Simulation summary

[r2SCAN with HSE06 band edges] RhSb on amorphous HfO2 (remark: a learned potential made the glass; doubtful): hole Schottky barrier = 3.11 eV
[r2SCAN+rVV10] molybdenum(110) coating on yttrium disilicate (110): interfacial distance = 1.99 Å
[r2SCAN+rVV10] Pnma Sb2S3(100) on Pm-3m SrTiO3(110): ideal work of separation (W_sep) = 0.568 J m-2, minimum interfacial distance = 2.83 Å, interfacial dipole = -0.221 eV
[r2SCAN+rVV10 with HSE06 band edges] Fd-3m LiZn(110) on I41/amd TiO2(101) (remark: this method failed a lab check: a barrier's change between two metals on one substrate): electron Schottky barrier = 0.0544 eV, hole Schottky barrier = 3.54 eV
[r2SCAN+rVV10] Pm-3m TiIr3(100) on P-4m2 InGaAs2(001) [zincblende (100)] (remark: this method failed a lab check: work of separation): ideal work of separation (W_sep) = 3.00 J m-2
[HSE06 with spin–orbit coupling] junction between In0.1875Al0.125Ga0.6875As and Al0.375Ga0.625As0.8125P0.1875 on GaAs(001): ΔEc (Al0.375Ga0.625As0.8125P0.1875 relative to In0.1875Al0.125Ga0.6875As) = 0.369 eV, ΔEv (In0.1875Al0.125Ga0.6875As relative to Al0.375Ga0.625As0.8125P0.1875) = 0.286 eV, calculated band gap of In0.1875Al0.125Ga0.6875As = 1.23 eV, calculated band gap of Al0.375Ga0.625As0.8125P0.1875 = 1.88 eV
[r2SCAN+rVV10] double-layer Bi (remark: this method failed a lab check: normal stiffness): normal interface stiffness (Knn) = 59.6 GPa/nm
[r2SCAN with HSE06 band edges] platinum digermanide/silicon(111) interface: electron Schottky barrier = 0.755 eV, hole Schottky barrier = 0.364 eV